Computed values

SiH₃(NiPr₂) adsorbed on Si(110)-(1×1)-H with monolayer H termination of the top Si atoms, molecularly adsorbed at 0.80 per nm² / RPBE-D3//r²SCAN+rVV10 (remark: not checked against measurements) / adsorption energy (negative if bound) -0.41 eV
hafnium zirconate (HfZrO₄) (#7), Mn-on-Hf substitution, polar orthorhombic phase, Hf and Zr in alternate (001) planes, charge +1, spin 2, about C1 symmetry, nucleus: Hf with 7 O at 2.02 to 2.35 Å, 3.32 Å from the atom with the most spin / DD-PBE0 on HSE06 geometries (remark: a state with opposed spins is lower; the ground state is unsure) / net spin within the atom's Voronoi cell 0.002 electrons
a-InZnO (In:Zn = 1:5), Zn atom (neighbours O at 1.93, 1.93 and 2.08 Å; nearest metal Zn at 2.47 Å; 2.16 Å from the defect) with the most spin in its sphere at an O vacancy holding one H (charge 0; as H on metal; the missing O was bonded to 1 In and 3 Zn; nearest metals Zn at 1.7 Å, Zn at 2.0 Å, Zn at 2.2 Å, In at 2.7 Å and Zn at 3.2 Å) / DFT (r2SCAN) (remark: not checked against measurements; a learned potential made the glass; the isotropic part lacks core polarization) / zinc-67 isotropic hyperfine constant 309 MHz / principal ⁶⁷Zn hyperfine coupling constant of smallest magnitude 296 MHz / ⁶⁷Zn HFC tensor principal value of intermediate magnitude 297 MHz / largest-magnitude ⁶⁷Zn A-tensor principal component 333 MHz
a shorted capacitor of polar (Pca21) Hf0.5Zr0.5O2 (111) between Ir(111) electrodes, 6 cation planes thick, ordered alloy, fcc Ir strained to fit the film, abrupt single-domain model, polarization counted from cubic fluorite, with 1/2 O added and 1/2 H added for each outermost cation at its top interface, polarized away from the top interface, at the interface that the polarization points away from / r²SCAN+rVV10 (remark: not checked against measurements) / areal density of contacts between zirconium in the film and iridium in the electrode 4.4 per nm² / shortest contact distance between film Zr and electrode Ir atoms 3.77 Å / interatomic distance averaged over Zr(film)···Ir(electrode) contacts 3.78 Å